| compound | case | method | remark | ΔH(298 K) relative to separated reactants [kJ mol⁻¹] |
|---|---|---|---|---|
| reactant complex (RC) for the ligand-exchange reaction Sc(C2H5)2Br + Zn(C2H5)2 → Sc(C2H5)3 + Zn(C2H5)Br in the gas phase | total electron spin 0 | PW6B95-D3(BJ)//ωB97X-D3(BJ) | not checked against measurements | -114.1 |
| reactant-side complex (gas-phase protolysis, Ti(NH2)Br3 + NH3 → Ti(NH2)2Br2 + HBr) | total electron spin 0 | PBE0-D3(BJ)//ωB97X-D3(BJ) | not checked against measurements | -67.2 |
| intermediate minimum on the potential energy surface for the gas-phase ligand exchange MoH(O)2Br + AlH3 → MoH2(O)2 + AlH2Br | singlet state, reacting bonds present: old Mo–Br and new Mo–H only | PW6B95-D3(BJ)//ωB97X-D3(BJ) | not checked against measurements | -173.5 |
| reactant complex of the gas-phase abstraction Ir(Me-amd)(CO)2 + NH2 → Ir(CH3NC(CH2)NCH3)(CO)2 + NH3 | doublet; Me-amd: N,N'-dimethylacetamidinate | ωB97M-V//ωB97X-D3(BJ) | not checked against measurements | -18.6 |
| intermediate of the gas-phase ligand exchange Ni(Me-amd)2 + BH3 → NiH(Me-amd) + BH2N(C(CH3)(NCH3))(CH3) | singlet, with both the old and the new bonds; Me-amd: N,N'-dimethylacetamidinate | PBE0-D3(BJ)//ωB97X-D3(BJ) | not checked against measurements; spin-contaminated | -234.7 |
| intermediate of the gas-phase ligand transfer HfF4 + Al(N(CH3)2)3 → Hf(N(CH3)2)F3 + Al(N(CH3)2)2F | singlet state, after bond formation but before bond cleavage | PBE0-D3(BJ)//ωB97X-D3(BJ) | not checked against measurements | -207.2 |
| reactant complex of the gas-phase protolysis Sc(Me-amd)Cp2 + N2H4 → Sc(Me-amd)(NH2NH)Cp + CpH | singlet; Me-amd: N,N'-dimethylacetamidinate | PW6B95-D3(BJ)//ωB97X-D3(BJ) | not checked against measurements | -42.7 |
| pre-reaction adduct in the vapor-phase ligand substitution WBr5 + SiH3N(CH3)2 → W(N(CH3)2)Br4 + SiH3Br | doublet state | ωB97M-V//ωB97X-D3(BJ) | not checked against measurements; strong spin-orbit coupling is left out | -69.7 |